{"compound": "Sr3GeO", "space_group": "Imma, orthorhombic", "method": "MACE-MPA-0 (machine-learned potential)", "E_f [eV/atom]": -1.48}
{"compound": "CuTaTi", "space_group": "P4/nmm, tetragonal", "method": "PBEsol", "E_f [eV/atom]": -0.08}
{"compound": "HgMg5Se4Te2", "space_group": "P3m1, trigonal", "method": "PBEsol", "E_f [eV/atom]": -0.91}
{"compound": "In2YRbI6", "space_group": "R3, rhombohedral", "method": "LDA", "remark": "doubtful: it includes the strain energy of another functional's geometry", "E_f [eV/atom]": -1.27}
{"compound": "Hf4NiZn", "space_group": "Cmmm", "method": "PBEsol", "E_f [eV/atom]": -0.23}
{"compound": "SiGeO4", "space_group": "Pnc2, orthorhombic", "method": "r2SCAN", "E_f [eV/atom]": -2.28}
{"compound": "TiRb2Cl4Br2", "space_group": "I4/mmm, tetragonal", "method": "GAM", "E_f [eV/atom]": -1.63}
{"compound": "SrZrAg2Zn2", "space_group": "P-3m1", "method": "r2SCAN", "E_f [eV/atom]": -0.21}
{"compound": "InSiS3", "space_group": "P-31m, trigonal", "method": "LDA", "remark": "doubtful: it includes the strain energy of another functional's geometry", "E_f [eV/atom]": -0.69}
{"compound": "Zn3BeSe3Te", "space_group": "R3m, rhombohedral", "method": "HSE06", "E_f [eV/atom]": -0.74}
{"compound": "CaSeO4", "space_group": "I41/a", "method": "PBEsol", "E_f [eV/atom]": -1.74, "experiment": "CaSeO4 (phase not stated): formation enthalpy = -1112.1 kJ/mol, or -1.9211 eV/atom (powder, 298 K, solution calorimetry)"}
{"compound": "Pt8Cu2ZnHg", "space_group": "I4/mmm", "method": "MACE-MPA-0 (machine-learned potential)", "E_f [eV/atom]": -0.12}
{"compound": "PtMg2Ba", "space_group": "R3m, rhombohedral", "method": "PBEsol", "E_f [eV/atom]": -0.46}
{"compound": "ZrSi2N4", "space_group": "R3m, rhombohedral", "method": "rVV10", "remark": "doubtful: it includes the strain energy of another functional's geometry", "E_f [eV/atom]": -0.86}
{"compound": "InNbHfC", "space_group": "P-3m1, trigonal", "method": "MS-PBEl", "E_f [eV/atom]": -0.63}
{"compound": "CsCaBr2Cl", "space_group": "Cmmm", "method": "PBEsol+D3(BJ)", "E_f [eV/atom]": -2.61}